When MgTe (R3m) is calculated with r2SCAN+rVV10, the net magnetic moment is 0.00 μB per atom.
When Li$_2$CuO$_2$ (Immm) is calculated with r2SCAN+U, the calculated least direct gap is 2.35 eV.
We ran r2SCAN on NiPd$_3$Cu$_4$ (Im-3m) and found that its largest atomic moment is 0.79 μB, its magnetisation is 0.09 T, its size of the spin polarisation at Fermi level is 51 % and its lead of parallel spins over the best other order is 11 meV per magnetic atom.
When Hf2B (P-3m1) is calculated with r2SCAN, the volume is 18.1 Å³ per atom.